Calculated properties

PBEsol gives ZnPd2Cu (space group Fm-3m) (in the unit cell of MgPd2Cu) (remark: without LO-TO splitting) a maximum zone-center phonon frequency (no LO-TO splitting) of 193 1/cm. PET-MAD-S 1.6 (machine-learned potential) predicts that HfVGa (space group Imma) (remark: without LO-TO splitting) has a maximum zone-center phonon frequency (no LO-TO splitting) of 304 1/cm.